Computed values

compound; space group; system; theory; remark; result; experiment
TiCs₂PCl; P6̄m2; -; revTPSS; -; "D(E) averaged from about 0.2 eV below to about 0.2 eV above E_F 0.532 states/eV per atom; spin polarisation near the Fermi level 82.23 %; maximum spin magnetic moment on a single atom 1.316 μB"; -
AgYSi; P6̄2m; -; PBEsol; -; "D(E) averaged from about 0.2 eV below to about 0.2 eV above E_F 0.165 states/eV per atom; G_H 61.50 GPa; aggregate Young's modulus Y (VRH) 153.4 GPa; elastic stiffness c11 168.8 GPa; elastic stiffness c12 57.50 GPa; elastic stiffness c13 71.82 GPa"; -
LiOsO₃ (lithium osmate); R3̄c; +1.5% biaxial strain in the (0001) plane; LAK; -; "D(E) averaged from about 0.2 eV below to about 0.2 eV above E_F 0.517 states/eV per atom; strain energy 3.832 meV per atom; mean in-plane stress σ_∥ (positive = tensile) 4.359 GPa"; -
TiTaRu2; P4/mmm; -1% biaxial strain in the (001) plane; PBE; doubtful: the average over energy may be far from the value at the Fermi level itself, and can even change the other way; D(E) averaged from about 0.2 eV below to about 0.2 eV above E_F 0.775 states/eV per atom; -
Ni₃RuSi₄; Pm; +1% biaxial strain in the (001) plane; RPBE; -; D(E) averaged from about 0.2 eV below to about 0.2 eV above E_F 0.237 states/eV per atom; -
HgInB₂C₂; P3̄m1; -; rVV10; -; D(E) averaged from about 0.2 eV below to about 0.2 eV above E_F 0.334 states/eV per atom; -
Nb₂Se₃Te; -; 2D slab; PBE; -; D(E) averaged from about 0.2 eV below to about 0.2 eV above E_F 0.870 states/eV per atom; -
Ag3AuCu2Sn2; Amm2; -1.5% biaxial strain in the (001) plane; PBEsol; -; "D(E) averaged from about 0.2 eV below to about 0.2 eV above E_F 0.263 states/eV per atom; mean in-plane stress σ_∥ (positive = tensile) -1.587 GPa"; -
SnNi₃PbS₂; R3̄m; +2.4% biaxial strain in the (0001) plane; rSCAN; -; D(E) averaged from about 0.2 eV below to about 0.2 eV above E_F 0.486 states/eV per atom; -
B2 cobalt monoaluminide; Pm3̄m; +2% uniaxial strain along [111], other dimensions held; LDA (VWN); -; "D(E) averaged from about 0.2 eV below to about 0.2 eV above E_F 0.480 states/eV per atom; average band velocity magnitude at E_F 3.047 10⁵ m/s"; -
ZrNb₄N₅; Immm; on the lattice of Hf4ZrN5; r²SCAN+rVV10; -; D(E) averaged from about 0.2 eV below to about 0.2 eV above E_F 0.404 states/eV per atom; -
AlGa₂InSe₆; R3; +0.8% biaxial strain in the (0001) plane; PBEsol; doubtful; D(E) averaged from about 0.2 eV below to about 0.2 eV above E_F 0.015 states/eV per atom; -
CrCuTe₂; P4̄m2; +2% uniaxial strain along [100]; LDA; -; "D(E) averaged from about 0.2 eV below to about 0.2 eV above E_F 0.495 states/eV per atom; spin polarisation near the Fermi level 99.78 %; maximum spin magnetic moment on a single atom 2.887 μB"; -
Ti₂CN; R3̄m; -; WC; -; "D(E) averaged from about 0.2 eV below to about 0.2 eV above E_F 0.333 states/eV per atom; average band velocity magnitude at E_F 5.930 10⁵ m/s"; -
Zr2InC MAX phase; P63/mmc; -3% biaxial strain in the (0001) plane; LDA; -; "D(E) averaged from about 0.2 eV below to about 0.2 eV above E_F 0.331 states/eV per atom; strain energy 32.94 meV per atom; mean in-plane stress σ_∥ (positive = tensile) -9.908 GPa"; -
TaMoN2Cl2; P-6m2; -; LDA; -; D(E) averaged from about 0.2 eV below to about 0.2 eV above E_F 0.513 states/eV per atom; -
NiPd₂Co; Pmm2; -; PBEsol; -; "D(E) averaged from about 0.2 eV below to about 0.2 eV above E_F 1.067 states/eV per atom; average band velocity magnitude at E_F 2.961 10⁵ m/s; spin polarisation near the Fermi level -72.48 %; maximum spin magnetic moment on a single atom 1.933 μB"; -
Ta₂N (tantalum heminitride); P6₃/mmc; -; LAK; -; D(E) averaged from about 0.2 eV below to about 0.2 eV above E_F 0.481 states/eV per atom; -
AgNiSi₄; P4/mmm; -; r2SCAN; -; D(E) averaged from about 0.2 eV below to about 0.2 eV above E_F 0.338 states/eV per atom; -
TiN; Fm-3m; on the lattice of VN; PBEsol; -; "D(E) averaged from about 0.2 eV below to about 0.2 eV above E_F 0.359 states/eV per atom; average band velocity magnitude at E_F 7.975 10⁵ m/s; G_H 255.5 GPa; aggregate Young's modulus Y (VRH) 642.9 GPa; elastic stiffness c11 975.2 GPa; elastic stiffness c12 176.8 GPa"; "unstrained TiN (Fm-3m): shear modulus 210 GPa (polycrystal, 298 K), Young's modulus 350 GPa; unstrained TiN (cubic, Fm-3m): C11 625 GPa, C12 171 GPa"
Al₂RhCo; P4/mmm; -; PBEsol; -; "D(E) averaged from about 0.2 eV below to about 0.2 eV above E_F 0.368 states/eV per atom; average band velocity magnitude at E_F 3.447 10⁵ m/s; spin polarisation near the Fermi level 18.73 %; maximum spin magnetic moment on a single atom 0.206 μB"; -
Pt₂YSb₂; I4/mmm; -; PBE; -; D(E) averaged from about 0.2 eV below to about 0.2 eV above E_F 0.357 states/eV per atom; -
HfTi2VSi4; Pmmm; -; optB86b-vdW; -; D(E) averaged from about 0.2 eV below to about 0.2 eV above E_F 0.594 states/eV per atom; -
Ta₃CrN₄; R3̄m; -; PBE; doubtful; D(E) averaged from about 0.2 eV below to about 0.2 eV above E_F 0.457 states/eV per atom; -